Calculated properties

[r2SCAN] KBa2SrCrTiRu2O12 (Cmme), elements: Cr and Ti: lowest Cr–Ti antisite pair formation energy = 0.25 eV